Computed values

cotunnite-type CaF$_{2}$(001), d$_{slab}$ = 7.0 Å | PBE0@PBE | ionization potential 10.28 eV [experimental value: CaF2 (Fm-3m): ionisation energy 11.96 eV (printed as work function, Fermi energy plus half the gap)]
hexagonal diamond (C), (0001) surface plane, 6.2-Å-thick slab passivated with hydrogen | GGA-PBEsol | ionization potential 3.52 eV
cubic HfO$_{6}$SiSr$_{2}$(110) (space group Fm$\bar{3}$m, #225), d$_{slab}$ = 8.2 Å | r2SCAN meta-GGA | ionization potential 5.33 eV
monoclinic InS (space group C2/m, #12), two-dimensional structure, 2 monolayers | PBE+D3(BJ) | ionization potential 5.82 eV
α-quartz O$_{2}$Si(0001) (space group P3$_{1}$21, #152), d$_{slab}$ = 9.1 Å | PBE0@PBE | ionization potential 10.14 eV [experimental value: O2Si (amorphous): ionisation energy 9.4 eV]
hexagonal BN (space group P$\bar{6}$m2, #187), two-dimensional structure, 3 monolayers | GGA-PBEsol | ionization potential 5.85 eV
β-AlGaO$_{3}$(100), d$_{slab}$ = 17.7 Å | GGA-PBE | ionization potential 6.82 eV
orthorhombic AsGaIn$_{2}$P$_{2}$(100) (space group Imm2, #44), d$_{slab}$ = 6.2 Å | HSE06@PBE | ionization potential 5.59 eV
2H-WSSe (space group P63mc), sheet, 3 layers | PBE+D3(BJ) (remark: doubtful) | ionization potential 3.70 eV
GaTe, sheet | GGA-PBE | ionization potential 5.08 eV
R-Nb2O5 (space group C2/m), (100) surface, 19.4 Å film | GGA-PBE | ionization potential 5.85 eV [experimental value: Nb2O5 (phase not stated): ionisation energy 7.79 eV]
3C-SiC (space group F-43m), (110) surface, 4.6 Å film, hydrogen-capped | HSE06@PBE | ionization potential 5.87 eV
rhombohedral LuNaS$_{2}$(11$\bar{2}$0) (space group R$\bar{3}$m, #166), d$_{slab}$ = 7.6 Å | PBE+D3 | ionization potential 4.87 eV
β-Si3N4 (space group P63/m), (0001) surface, 7.3 Å film | HSE06@PBE | ionization potential 6.68 eV
MgO (space group Fm-3m), (110) surface, 9.0 Å film | PBEsol+D3(BJ) | ionization potential 4.72 eV [experimental value: MgO (Fm-3m): ionisation energy 9.1 eV (UPS)]
orthorhombic ordered Sn$_{0.5}$Ge$_{0.5}$S (space group Pmc2$_{1}$, #26), two-dimensional structure, 1-layer-thick film | DFT-LDA (remark: doubtful) | ionization potential 4.50 eV
karrooite (MgO$_{5}$Ti$_{2}$) (space group Cmcm, #63), (001) surface plane, d$_{slab}$ = 10.1 Å | RPBE | ionization potential 6.01 eV
cubic AgNaO(110) (space group F$\bar{4}$3m, #216), d$_{slab}$ = 8.1 Å | r2SCAN meta-GGA | ionization potential 3.52 eV
rutile-type CrO$_{2}$(001), d$_{slab}$ = 5.8 Å | WC | ionization potential 6.10 eV
trigonal ordered In$_{0.5}$Ga$_{0.5}$As(11$\bar{2}$0) (space group P3m1, #156), d$_{slab}$ = 8.4 Å | GGA-PBEsol | ionization potential 5.16 eV
tetragonal NNb(110) (space group I4$_{1}$md, #109), d$_{slab}$ = 5.1 Å | GGA-PBE | ionization potential 2.62 eV
LiCl, (110) film, about 7 Å thick, with Na for the outermost Li | GGA-PBEsol | ionization potential 6.01 eV
ordered In$_{0.75}$Ga$_{0.25}$Se, two-dimensional structure | r²SCAN+D3(BJ) (remark: doubtful) | ionization potential 6.25 eV
hexagonal GaInSSe (space group P6$_{3}$mc, #186), two-dimensional structure, 4 monolayers | HSE06@PBE (remark: doubtful) | ionization potential 6.10 eV
orthorhombic ordered W$_{0.5}$Mo$_{0.5}$Se$_{2}$ (space group Pmmn, #59), two-dimensional structure, 2 monolayers | GGA-PBE | ionization potential 4.99 eV
Br$_{6}$Cs$_{2}$Pt, (110)-oriented slab, film thickness ~8 Å | HSE06 hybrid DFT | ionization potential 7.23 eV
In2ScAlN4 (space group Cm), (010) surface, 5.2 Å film | HSEsol | ionization potential 5.28 eV
alpha-AlF$_{3}$(10$\bar{1}$0), d$_{slab}$ = 5.7 Å | GGA-PBE | ionization potential 9.95 eV
rhombohedral AlAsGaN(11$\bar{2}$0) (space group R3m, #160), d$_{slab}$ = 7.0 Å | GGA-PBE | ionization potential 4.74 eV
Na2O (space group Fm-3m), (111) surface, 9.6 Å film | GGA-PBEsol | ionization potential 3.10 eV
BiGeInSe$_{4}$, two-dimensional structure | optB88-vdW | ionization potential 5.93 eV
rhombohedral ordered AlP$_{0.5}$As$_{0.5}$(11$\bar{2}$0) (space group R3m, #160), d$_{slab}$ = 5.9 Å | GGA-PBEsol | ionization potential 5.46 eV